Calculated properties

We ran transition-state theory on HSE06-D3(BJ)//r²SCAN+rVV10 on the reaction GaCH3* → Ga* + CH3* (decomposition of an adsorbed fragment; the group's CH3 moves to a surface Ge atom that is two bonds from its site) bridging the two atoms of one dimer (Ge and Ge) on otherwise clean Si(001)-(2×1) with all first-layer atoms being Ge (cell cross-section 2.36 nm² parallel to the surface) (remark: r2SCAN+rVV10 missed its lab check on barriers; the surface rearranged as it relaxed) and found that its log10 of the rate constant of crossing the barrier in s⁻¹ (from the start of the path, 400 °C) is 5.2, its log10 of the rate constant of crossing the barrier in s⁻¹ (from the start of the path, 600 °C) is 7.0, its log10 of the rate constant of crossing the barrier in s⁻¹ (from the start of the path, 800 °C) is 8.0 and its log10 of the rate constant of crossing the barrier in s⁻¹ (from the start of the path, 1000 °C) is 8.8.
When the reaction S (adatom) + Si (top layer) → S (top layer) + Si (adatom) (an adatom's exchange into the top layer) on 2×1-reconstructed clean Si(001) surface at −1.5% biaxial in-plane strain (cell cross-section 2.29 nm² parallel to the surface) is calculated with transition-state theory on HSE06-D3(BJ)//r²SCAN+rVV10 (remark: not checked against measurements; a bare dimer is flat rather than buckled in some state), the log10 of the rate constant of crossing the barrier in s⁻¹ (400 °C) is 1.5, the log10 of the rate constant of crossing the barrier in s⁻¹ (600 °C) is 4.1, the log10 of the rate constant of crossing the barrier in s⁻¹ (800 °C) is 5.8 and the log10 of the rate constant of crossing the barrier in s⁻¹ (1000 °C) is 6.9.